DFT results

crystal & system & functional & remark & result \\
\hline
amorphous indium gallium zinc oxide with an atomic ratio of In:Ga:Zn = 2:1:2 & In atom (with a share of the trapped electrons; neighbours O at 2.08, 2.12, 2.25 and 2.31 Å; nearest metal In at 2.93 Å; 2.76 Å from the defect) at interstitial H (charge -1; as a hydroxyl; nearest metals Zn at 2.4 Å, Ga at 2.5 Å, Ga at 2.6 Å, In at 2.8 Å and Ga at 2.8 Å) & HSE06 ΔSCF on r2SCAN geometries & not checked against measurements; a learned potential made the glass; the structure isn't a minimum in HSE06; it may ionize in a larger cell; metals trap two of the electrons, and in HSE06 such forms are almost never as stable as charge +1; includes a lasting rearrangement of the glass; without the cell's charged background, about 0.2 eV higher per unit of positive charge & In 3d BE shift vs. mean In BE of the defect-free film -0.45 eV \\
non-crystalline In-Zn oxide of metal composition In:Zn = 1:1 & In atom (neighbours O at 2.11, 2.16, 2.18, 2.30, 2.45 and 2.47 Å; nearest metal Zn at 2.95 Å), quenched sample no. 3, free of defects & LAK ΔSCF on r2SCAN geometries & not checked against measurements; a learned potential made the glass & In 3d BE shift vs. mean In BE of the defect-free film 0.64 eV \\
non-crystalline In-Zn oxide of metal composition In:Zn = 2:1 & In atom (with a share of the trapped electrons; neighbours O at 2.20, 2.21, 2.27, 2.30 and 2.32 Å; nearest metal Zn at 2.91 Å; 2.67 Å from the defect) at interstitial H (charge -1; as a hydroxyl; nearest metals Zn at 2.3 Å, Zn at 2.5 Å, In at 2.7 Å, In at 2.9 Å and In at 2.9 Å) & HSE06 ΔSCF on r2SCAN geometries & not checked against measurements; a learned potential made the glass; it may ionize in a larger cell; metals trap two of the electrons, and in HSE06 such forms are almost never as stable as charge +1; includes a lasting rearrangement of the glass; without the cell's charged background, about 0.2 eV higher per unit of positive charge & In 3d BE shift vs. mean In BE of the defect-free film -0.86 eV \\
amorphous indium gallium zinc oxide with an atomic ratio of In:Ga:Zn = 2:1:1 & In atom (neighbours O at 2.08, 2.10, 2.20, 2.20, 2.22 and 2.35 Å; nearest metal Ga at 3.05 Å; 2.58 Å from the defect) at interstitial H (charge +1; as a hydroxyl; nearest metals Zn at 2.3 Å, In at 2.6 Å, In at 2.7 Å, In at 2.9 Å and In at 2.9 Å) & r2SCAN ΔSCF & not checked against measurements; a learned potential made the glass; without the cell's charged background, about 0.2 eV higher per unit of positive charge & In 3d BE shift vs. mean In BE of the defect-free film 0.06 eV \\
low-density amorphous InGaZnO$_4$ (5.24 g/cm³) & In atom (with a share of the trapped electrons; neighbours O at 2.12, 2.12, 2.16 and 2.50 Å; nearest metal Zn at 2.69 Å; 1.7 Å from the defect) at an O vacancy holding one H (charge -1; as H on metal; the missing O was bonded to 2 In and 2 Zn; nearest metals In at 1.7 Å, Zn at 1.8 Å, In at 2.1 Å, Zn at 2.3 Å and Ga at 3.4 Å) & HSE06 ΔSCF on r2SCAN geometries & not checked against measurements; a learned potential made the glass; it may ionize in a larger cell; metals trap two of the electrons, and in HSE06 such forms are almost never as stable as charge +1; without the cell's charged background, about 0.2 eV higher per unit of positive charge & In 3d BE shift vs. mean In BE of the defect-free film -0.83 eV \\
amorphous indium gallium zinc oxide with an atomic ratio of In:Ga:Zn = 10:1:1 & In atom (neighbours O at 2.06, 2.12, 2.13, 2.17 and 2.51 Å; nearest metal In at 3.12 Å; 2.24 Å from the defect) at an O vacancy (charge +2; the missing O was bonded to 4 In; nearest metals In at 2.2 Å, In at 2.5 Å, In at 2.6 Å, In at 2.6 Å and In at 3.7 Å) & HSE06 ΔSCF on r2SCAN geometries & not checked against measurements; a learned potential made the glass; without the cell's charged background, about 0.2 eV higher per unit of positive charge & In 3d BE shift vs. mean In BE of the defect-free film 0.61 eV \\
amorphous Al2O3 on amorphous In3GaZn2O8 & In atom (bonded to 5 O at 2.05 to 2.40 Å; 3.2 Å from the defect's centre; 5.5 Å into the amorphous In3GaZn2O8 from the interface) at an O vacancy (charge +2; 2.8 Å into the amorphous In3GaZn2O8 from the interface) in a stack & r2SCAN ΔSCF on HSE06 geometries & atoms' shifts narrowly missed their lab check; one small model of the interface; includes a wider rearrangement of the stack; atoms move off their sites & XPS binding-energy shift of In 3d from the same atom's defect-free value 0.35 eV \\
amorphous indium gallium zinc oxide with an atomic ratio of In:Ga:Zn = 5:1:3 & In atom (neighbours O at 2.04, 2.04, 2.08 and 2.08 Å; nearest metal Zn at 3.22 Å; 2.37 Å from the defect) at an O vacancy (charge +2; the missing O was bonded to 4 In; nearest metals In at 2.2 Å, In at 2.4 Å, In at 2.4 Å, In at 2.4 Å and Zn at 3.6 Å) & HSE06 ΔSCF on r2SCAN geometries & not checked against measurements; a learned potential made the glass; without the cell's charged background, about 0.2 eV higher per unit of positive charge & In 3d BE shift vs. mean In BE of the defect-free film 0.27 eV \\
amorphous In2O3 & In atom (with a share of the trapped electrons; neighbours O at 2.07, 2.13 and 2.32 Å; nearest metal In at 2.99 Å; 2.37 Å from the defect) at an O vacancy holding one H (charge -1; as H on metal; the missing O was bonded to 3 In; nearest metals In at 2.1 Å, In at 2.4 Å, In at 2.5 Å, In at 3.2 Å and In at 3.6 Å) & r2SCAN ΔSCF & not checked against measurements; a learned potential made the glass; it may ionize in a larger cell; metals trap two of the electrons, and in HSE06 such forms are almost never as stable as charge +1; includes a lasting rearrangement of the glass; without the cell's charged background, about 0.2 eV higher per unit of positive charge & In 3d BE shift vs. mean In BE of the defect-free film -0.61 eV \\
non-crystalline In-Ga oxide of metal composition In:Ga = 1:1 & In atom (with a share of the trapped electrons; neighbours O at 2.18, 2.22, 2.34, 2.35 and 2.51 Å; nearest metal Ga at 3.11 Å; 2.2 Å from the defect) at an O vacancy holding one H (charge -1; as H on metal; the missing O was bonded to 1 In and 2 Ga; nearest metals Ga at 1.9 Å, Ga at 2.0 Å, In at 2.2 Å, In at 3.1 Å and Ga at 3.2 Å) & LAK ΔSCF on r2SCAN geometries & not checked against measurements; a learned potential made the glass; it may ionize in a larger cell; metals trap two of the electrons, and in HSE06 such forms are almost never as stable as charge +1; without the cell's charged background, about 0.2 eV higher per unit of positive charge & In 3d BE shift vs. mean In BE of the defect-free film -0.80 eV \\
non-crystalline In-Zn oxide of metal composition In:Zn = 5:1 & metal with a share of the trapped electrons at interstitial H (charge -1; with two electrons trapped on metals) & r2SCAN ΔSCF & not checked against measurements; a learned potential made the glass; without the cell's charged background, about 0.2 eV higher per unit of positive charge; most sites may ionize in a larger cell; most sites include a lasting rearrangement of the glass; most sites are probably less stable than at charge +1 & average In 3d chemical shift at 13 indium sites from the mean indium binding energy in the defect-free film -0.37 eV; min. ΔBE(In 3d) (13 In sites, vs. mean In BE of the defect-free film) -0.69 eV; highest In 3d core-level shift among 13 In sites, relative to the mean In 3d binding energy of the defect-free film -0.08 eV; average In 3d binding energy shift of the 4 In atoms coordinated by 3 O, with respect to the In average in the defect-free film -0.31 eV; average In 3d binding energy shift of the 3 In atoms coordinated by 4 O, with respect to the In average in the defect-free film -0.49 eV; average In 3d binding energy shift of the 6 In atoms coordinated by 5 O, with respect to the In average in the defect-free film -0.35 eV \\
indium monophosphide & H interstitial paired with a substitutional O impurity at the P site, charge +2, atom: In with 1 O at 2.29 Å and 3 P at 2.53 to 2.56 Å, 2.3 Å from the defect & r2SCAN ΔSCF & such values missed their lab check, which had only other elements; one k-point can split like atoms by about 0.3 eV & ΔBE(In 3d) vs. defect-free bulk 0.84 eV; initial-state component of the indium 3d XPS chemical shift, referenced to the defect-free host 0.70 eV; final-state contribution to the In 3d core-level shift relative to the perfect crystal 0.14 eV \\